Compound, Symmetry, Method, Result, experiment
Y5Pt3, P63/mcm, r2SCAN, D_calc 8.93 g/cm^3; energy relative to competing phases 41 meV per atom; cohesive energy 5.76 eV/atom; total density of states (TDOS) at EF 0.90 per eV per atom, -
Zr3Se2S2, C2/m, r2SCAN, D_calc 5.59 g/cm^3; energy relative to competing phases 36 meV per atom; total density of states (TDOS) at EF 0.44 per eV per atom, -
Ti2GeN, P63/mmc, PBEsol, D_calc 6.07 g/cm^3; energy relative to competing phases -10 meV per atom; total density of states (TDOS) at EF 0.50 per eV per atom, -
NaGdCu6O8, Pm-3, r²SCAN+U, D_calc 6.68 g/cm^3; energy relative to competing phases 20 meV per atom, -
YCu4P2, R-3m, r2SCAN, D_calc 6.73 g/cm^3; energy relative to competing phases 42 meV per atom; cohesive energy 4.34 eV/atom; total density of states (TDOS) at EF 0.15 per eV per atom, -
V4AlSiC2, P-6m2, r2SCAN, D_calc 5.10 g/cm^3; energy relative to competing phases 28 meV per atom; cohesive energy 5.86 eV/atom; total density of states (TDOS) at EF 0.45 per eV per atom, -
Ag2MgMnO4, P2/m, r2SCAN, D_calc 6.32 g/cm^3; energy relative to competing phases -44 meV per atom; cohesive energy 4.39 eV/atom, -
Na2Mg2(SO4)3, C2/c, r2SCAN, D_calc 2.68 g/cm^3; energy relative to competing phases 0 meV per atom; cohesive energy 4.63 eV/atom, -
YPd3Se4, Pm-3n, r2SCAN, D_calc 7.04 g/cm^3; energy relative to competing phases 41 meV per atom; cohesive energy 4.21 eV/atom; total density of states (TDOS) at EF 0.39 per eV per atom, -
γ-TiCu, P4/nmm, r2SCAN, D_calc 6.56 g/cm^3; energy relative to competing phases -10 meV per atom; cohesive energy 4.43 eV/atom; total density of states (TDOS) at EF 0.58 per eV per atom, TiCu (amorphous): density = 6.25 g/cm³
BaIn2As2, P63/mmc, r²SCAN+rVV10, D_calc 5.75 g/cm^3; energy relative to competing phases 7 meV per atom; cohesive energy 3.53 eV/atom; total density of states (TDOS) at EF 0.00 per eV per atom, -
CaPd4Si3, P4/mmm, r2SCAN, D_calc 6.92 g/cm^3; energy relative to competing phases 23 meV per atom; cohesive energy 4.80 eV/atom; total density of states (TDOS) at EF 0.52 per eV per atom, -
ZrMn6Si6, P6/mmm, r2SCAN, D_calc 5.80 g/cm^3; energy relative to competing phases 3 meV per atom; cohesive energy 4.52 eV/atom; total density of states (TDOS) at EF 0.23 per eV per atom, -
NaBa3In, Cmcm, r²SCAN+rVV10, D_calc 3.98 g/cm^3; energy relative to competing phases 48 meV per atom; cohesive energy 2.33 eV/atom; total density of states (TDOS) at EF 0.72 per eV per atom, -
Hf4N3, R3m, r2SCAN, D_calc 13.57 g/cm^3; energy relative to competing phases 53 meV per atom; cohesive energy 7.39 eV/atom; total density of states (TDOS) at EF 0.38 per eV per atom, -
Th2SI2, R-3m, rev-vdW-DF2, D_calc 7.87 g/cm^3; energy relative to competing phases -6 meV per atom; total density of states (TDOS) at EF 0.52 per eV per atom, -
CaZnTeS, R3m, r2SCAN, D_calc 3.64 g/cm^3; energy relative to competing phases 188 meV per atom; cohesive energy 3.52 eV/atom, -
KTiPSe5, C2/m, r2SCAN, D_calc 3.68 g/cm^3; energy relative to competing phases -16 meV per atom; cohesive energy 3.60 eV/atom, -
Mg3VO4, I4/mmm, r²SCAN+U, D_calc 4.09 g/cm^3; energy relative to competing phases 15 meV per atom, -
ScCrMn, Amm2, PBEsol, D_calc 6.08 g/cm^3; energy relative to competing phases 47 meV per atom; total density of states (TDOS) at EF 0.90 per eV per atom, -
CuTaO3, R-3c, r2SCAN, D_calc 8.83 g/cm^3; energy relative to competing phases 84 meV per atom; cohesive energy 6.31 eV/atom, -
Sr2CuO2Cl, R-3m, r²SCAN+U+rVV10, D_calc 4.04 g/cm^3; energy relative to competing phases 21 meV per atom, -
GeV3O9, I4cm, r²SCAN+U, D_calc 3.13 g/cm^3; energy relative to competing phases 46 meV per atom, -
Mg2CoAl8, P4/mmm, r2SCAN, D_calc 2.97 g/cm^3; energy relative to competing phases 44 meV per atom; cohesive energy 3.46 eV/atom; total density of states (TDOS) at EF 0.31 per eV per atom, -
TaVO5, Pnma, r²SCAN+rVV10, D_calc 4.53 g/cm^3; energy relative to competing phases -14 meV per atom; cohesive energy 6.76 eV/atom, -
GaTaN2, P63/mmc, r2SCAN, D_calc 11.60 g/cm^3; energy relative to competing phases 302 meV per atom; cohesive energy 5.80 eV/atom, -
SnGe2As3, C2/m, r²SCAN+rVV10, D_calc 5.38 g/cm^3; energy relative to competing phases 30 meV per atom; cohesive energy 3.50 eV/atom, -
Cd2GeI6, R-3m, r²SCAN+rVV10, D_calc 5.45 g/cm^3; energy relative to competing phases 0 meV per atom; cohesive energy 2.29 eV/atom, -
Ca3Mo2O7, Cc, r²SCAN+U+rVV10, D_calc 4.66 g/cm^3; energy relative to competing phases 15 meV per atom, -
Ta2V2AuC3, P63/mmc, r2SCAN, D_calc 12.12 g/cm^3; energy relative to competing phases 40 meV per atom; cohesive energy 7.00 eV/atom; total density of states (TDOS) at EF 0.63 per eV per atom, -
Fe2Al4O9, P-3c1, r²SCAN+U, D_calc 4.43 g/cm^3, -
Ba3As2P, P-62m, r²SCAN+rVV10, D_calc 4.72 g/cm^3; energy relative to competing phases 9 meV per atom; cohesive energy 4.01 eV/atom, -